* CaAgAl3 [I4mm]: r²SCAN bare Drude plasma energy 5.40 eV, lowest principal unscreened plasma frequency 4.92 eV, lowest plasmon energy 12.70 eV, negative of the ratio of the real to the imaginary part of the permittivity at 633 nm 0.00, solar absorptance at zero transmittance 40 %, visible transmittance T_vis at a film thickness of 10 nm 21 %
* MgRhBi [F-43m]: r²SCAN bare Drude plasma energy 6.21 eV, lowest plasmon energy 2.79 eV, extent of the optically clear region above the plasmon energy 0.00 eV, negative of the ratio of the real to the imaginary part of the permittivity at 633 nm 0.26, solar absorptance at zero transmittance 37 %, visible transmittance T_vis at a film thickness of 10 nm 42 %
* FrS2AtO8 [C2/m]: r²SCAN formation enthalpy -1.3 eV atom⁻¹
* CsAs3O8 [C2/c]: r²SCAN electron density-of-states effective mass 0.51 m₀, effective density of states in the conduction band at 300 K 9.1e+18 cm⁻³, E_CB2 − E_CB1 1.88 eV, hole eff. mass 3.3 m₀, density-of-states mass md* for holes 3.3 m₀, valence-band effective DOS at 300 K 1.5e+20 cm⁻³
* Zn2In2O5 [R3m]: r²SCAN compression modulus 154 GPa
* YNi2Ge2 [I4/mmm]: r²SCAN bare Drude plasma energy 4.97 eV, lowest principal unscreened plasma frequency 4.50 eV, solar absorptance at zero transmittance 45 %, visible transmittance T_vis at a film thickness of 10 nm 40 %, interband ε2 averaged over 800–2500 nm 23
* Cs2CuScCl6 [Fm-3m]: r2SCAN+rVV10 highest zero-field quadrupole resonance frequency of the Cl nuclei 8.62 MHz
* HfTaMn [I4mm]: r²SCAN ρλ along the worst axis 18.4 ×10⁻¹⁶ Ω m²
* V2O5 [Cmcm]: r2SCAN+rVV10 theoretical Eg 2.5 eV; vs measured: V2O5 (Pmmn): band gap 2.17 eV
* Ag3ZnSn [P21/m]: r²SCAN occupation n_5p per Sn atom 3.1, normalized first moment of the occupied Sn 5p projected density of states about EF -2.91 eV
* YMgGa3 [I-4m2]: r²SCAN Bader volume averaged over Y sites 17.8 Å³, Bader volume averaged over Mg sites 6.2 Å³, Bader volume averaged over Ga sites 24.9 Å³
* Al2Te5 [C2/m]: GW (G0W0 from r2SCAN) theoretical lowest direct bandgap 2.10 eV, quasiparticle weight at the valence band maximum 0.76, quasiparticle weight at the conduction band minimum 0.78, theoretical band gap with SOC 1.68 eV, theoretical minimum vertical band gap in the presence of SOC 1.86 eV
* Sr2Co4GaSi3 [P4mm]: r²SCAN ωp 3.17 eV, rms band velocity at the Fermi level 4.20 ×10⁵ m/s, bulk resistivity × electron mean free path 21.9 ×10⁻¹⁶ Ω m², plasma frequency along the direction where it is lowest 3.01 eV, largest principal plasma frequency 3.48 eV, resistivity–mean free path product along the best axis 20.5 ×10⁻¹⁶ Ω m²
* Sr4GaGe3 [Pmm2]: r²SCAN Bader partial charge averaged over Sr sites 1.31 e, Bader partial charge averaged over Ga sites -1.11 e, Bader partial charge averaged over Ge sites -1.38 e
* Mg2Rh5ZnSi2 [P4/mbm]: r²SCAN partial DOS of Rh 4d states at EF per eV and Rh atom 0.35, partial DOS of Zn 3d states at EF per eV and Zn atom 0.008, partial DOS of Si 3p states at EF per eV and Si atom 0.21
* MnPd7Te2 [I4/mmm]: r²SCAN Bader volume averaged over Mn sites 11.1 Å³, Bader volume averaged over Pd sites 17.7 Å³, Bader volume averaged over Te sites 21.6 Å³
* Ir3PtB3 [R-3]: r²SCAN dNN(Ir–B) 2.08 angstrom, dNN(Pt–B) 2.31 angstrom
* YZn2In2 [I4/mmm]: r²SCAN yttrium electric field gradient (Vzz) 3.96 ×10²¹ V/m², asymmetry parameter of the electric field gradient at Y 0.00, zinc electric field gradient (Vzz) -2.38 ×10²¹ V/m², asymmetry parameter of the electric field gradient at Zn 0.00, abs(CQ) for Zn 7.02 MHz, highest zero-field quadrupole resonance frequency of the Zn nuclei 2.11 MHz
* La2Sc4Ge3O2 [I4/mmm]: r²SCAN interband ε2 averaged over 800–2500 nm 16
* Fe2OF2 [C2/c]: r2SCAN+U VB1–VB2 splitting in the spin channel of the VBM 0.00 eV
* HfFe4Ag [F-43m]: r2SCAN+SOC spin magnetization 1.25 T
* La8Bi4SbTe3 [R-3m]: r2SCAN+rVV10 reflectance at 450 nm 36 %, reflectance at 550 nm 35 %, reflectance at 633 nm 34 %, reflectance at 650 nm 33 %
* La8CoIrPd2 [P2/m]: r²SCAN occupation n_5d per La atom 2.2, normalized first moment of the occupied La 5d projected density of states about EF -1.65 eV, occupation n_4f per La atom 0.2, normalized first moment of the occupied La 4f projected density of states about EF -1.90 eV, occupation n_3d per Co atom 7.9, normalized first moment of the occupied Co 3d projected density of states about EF -1.78 eV
* Fe2MoAl [Fm-3m]: r²SCAN reflectance at 450 nm 58 %, reflectance at 550 nm 53 %, reflectance at 633 nm 56 %, reflectance at 650 nm 56 %
* PdPtZn [Cm]: r²SCAN partial DOS of Pd 4d states at EF per eV and Pd atom 0.37, partial DOS of Pt 5d states at EF per eV and Pt atom 0.46, partial DOS of Zn 3d states at EF per eV and Zn atom 0.008
* Au3VTe4 [P-43m]: r2SCAN+SOC valence-band split-off energy 0.25 eV, valence-band spin splitting 5 meV, spin splitting ΔCB 0.00 meV
* ZrTiPd [I4mm]: r²SCAN hyperbolic bandwidth 0.00 eV, interband ε2 averaged over 800–2500 nm 40
* α-MgPd3 [I4/mmm]: r²SCAN Re(ε) at 633 nm -8.3, Im(ε) at 633 nm 20
* Hf2VNi [P4/mmm]: r²SCAN max. atomic-sphere spin moment ms 2.17 μB
* CaLaAgSn [F-43m]: r²SCAN occupation n_5d per La atom 2.4, normalized first moment of the occupied La 5d projected density of states about EF -2.33 eV, occupation n_4f per La atom 0.2, normalized first moment of the occupied La 4f projected density of states about EF -1.45 eV, occupation n_4d per Ag atom 9.8, normalized first moment of the occupied Ag 4d projected density of states about EF -5.09 eV
* AgPdP2O7 [C2]: r2SCAN shifted to the HSE06 gap refractive index extrapolated to infinite wavelength 2.99, high-frequency relative permittivity 8.93, 589 nm refractive index 1.94, long-wavelength birefringence 2.044, birefringence at 589 nm 0.148, optical absorption edge at 1 μm⁻¹ (direct transitions only) 0.91 eV
* Sc2Ni2Ge [C2/c]: r²SCAN imaginary part of the dielectric constant due to interband transitions at 3 eV 14, imaginary part of the dielectric constant due to interband transitions at 5 eV 9.1